{"compound": "α-alumina", "system": "point defect Cr_{Al}, M_tot = 4 μ_B at q = -1, M_tot = 5 μ_B at q = -2", "method": "DFT-r2SCAN", "remark": "from an extrapolated curve; such values missed their lab check", "Franck–Condon shift dFC in charge state -2, from the geometry of charge state -1 [eV]": 1.65, "Huang-Rhys parameter for charge state -2, from the relaxed geometry of charge state -1": 46}